Calculations on an O atom (bonded to 1 In, 1 Ga and 1 Zn; 2.77 Å from the defect) at an O vacancy holding one H (charge +1; as H on metal; the missing O was bonded to 2 Ga and 2 Zn; nearest metals Ga at 1.8 Å, Ga at 1.9 Å, Zn at 2.6 Å, Zn at 3.3 Å and Zn at 3.6 Å) in amorphous InGaZnO4 of low density (5.24 g/cm³) with r²SCAN (remark: such values missed their lab check; a learned potential made the glass) yield an oxygen-17 quadrupolar coupling C_Q of 4.68 MHz and a η_Q of 0.79.